interface between TiGa₃ and Cd₂SeTe (110) / r²SCAN with HSE06 band edges (remark: this method failed its lab check) / electron barrier: -0.19 eV / hole barrier: 1.29 eV
Hf2Ga on Ge(001) / r²SCAN with HSE06 band edges (remark: this method failed its lab check) / electron barrier: 0.44 eV / hole barrier: 0.22 eV